{"compound": "triclinic CaCl8Li2Th", "space_group": "No. 2", "method": "r2SCAN+rVV10", "hole mass (at 16° from b) [m_e]": 3.5, "hole mass (at 17° from the normal to the bc plane) [m_e]": 11}
{"compound": "KNOF2", "space_group": "Pnma", "method": "r2SCAN shifted to the HSE06 gap", "refractive index at 589 nm (along a)": 1.53, "refractive index at 589 nm (along b)": 1.67, "refractive index at 589 nm (along c)": 1.66}